Computed values

DFT-r2SCAN gives Ti8FeAg3 (P4/mmm) a plasma frequency of 2.98 eV, a rms Fermi velocity of 3.32 ×10⁵ m/s, a resistivity times mean free path of 19.6 ×10⁻¹⁶ Ω m², a lowest plasma frequency of 1.92 eV, a highest plasma frequency of 3.39 eV and a resistivity times mean free path along best axis of 15.6 ×10⁻¹⁶ Ω m². DFT-r2SCAN gives Ag₅Pt (P4/mmm) a bulk modulus of 122 GPa. DFT-r2SCAN gives In₄NdNi (Cmcm) a unscreened plasma energy of free electrons of 4.17 eV, a least unscreened plasma energy over polarisations of 3.21 eV, a lowest plasmon of 12.18 eV, a plasmonic quality −ε1/ε2 at 633 nm of 0.08, a sunlight absorbed by an opaque piece of 36 % and a daylight through a 10 nm film of 17 %. r²SCAN+rVV10 predicts that AsLaSY (R3m) has an elastic constant (C11) of 148 GPa, an elastic constant (C12) of 43.0 GPa, an elastic constant (C13) of 61.6 GPa, an elastic constant (C33) of 129 GPa, an elastic constant (C44) of 71.1 GPa and an elastic constant (C14) of 24.2 GPa. DFT-r2SCAN predicts that Ca2MgUS6 (P21/c) has a theoretical least direct gap with spin-orbit coupling of 1.01 eV. DFT-r2SCAN gives CsO₁₈P₅Ta₂ (P-1) an electrons per atom (filled shells, Cs 5p) of 6.0, a band centre from the valence band top (filled shells, Cs 5p) of -4.89 eV, an electrons per atom (filled shells, Ta 5d) of 2.3, a band centre from the valence band top (filled shells, Ta 5d) of -5.26 eV, an electrons per atom (filled shells, P 3p) of 1.1 and a band centre from the valence band top (filled shells, P 3p) of -5.61 eV. DFT-r2SCAN gives AuGe₂Y₂ (P4/mbm) a permittivity at 633 nm (ε1) of 7.1 and a permittivity at 633 nm (ε2) of 20. DFT-r2SCAN gives AgCo₂Y₅ (I4/mcm) a plasma frequency of 1.82 eV, a rms Fermi velocity of 2.06 ×10⁵ m/s, a resistivity times mean free path of 33.2 ×10⁻¹⁶ Ω m², a lowest plasma frequency of 1.62 eV, a highest plasma frequency of 1.91 eV and a resistivity times mean free path along best axis of 30.7 ×10⁻¹⁶ Ω m². DFT-r2SCAN gives CaLaRu₂Si₂ (P4mm) an absorption of a small sphere in water (400 to 700 nm) of 17 μm²/μm³ and an absorption of a small sphere in water (700 to 1350 nm) of 4.9 μm²/μm³. DFT-r2SCAN predicts that CaGe₂Zn₂ (P4/nmm) has a mean Bader basin volume (Ca) of 14.5 Å³, a mean Bader basin volume (Zn) of 16.4 Å³ and a mean Bader basin volume (Ge) of 24.1 Å³. DFT-r2SCAN predicts that La3Ir3Ga2 (Cmcm) has an electrons per atom (filled shells, La 5d) of 2.1, a band centre from the Fermi level (filled shells, La 5d) of -2.63 eV, an electrons per atom (filled shells, La 4f) of 0.2, a band centre from the Fermi level (filled shells, La 4f) of -1.98 eV, an electrons per atom (filled shells, Ir 5d) of 8.1 and a band centre from the Fermi level (filled shells, Ir 5d) of -2.52 eV. r²SCAN + SOC gives C₁₂H₁₄AgN₇O₃ (C2/c) a r2SCAN gap with the coupling of 2.20 eV.